DFT results

Q: What does GLLB-SC give for rhombohedral ordered ScIn0.5Ga0.5O3 (R3) (-2.25% biaxial strain in the (0001) plane, other dimensions held) (remark: doubtful)?
A: The orientationally averaged effective hole mass (harmonic average) is 2.609 m_0.

Q: What does WC give for cubic AgCoMnSn (F-43m) (+1.6% uniaxial strain along [111])?
A: The DOS near EF (about ±0.2 eV) is 0.797 states/eV per atom, the average Fermi velocity is 3.715 10⁵ m/s, the spin polarization near the Fermi level is -37.02 % and the maximum local spin moment is 3.402 μ_B.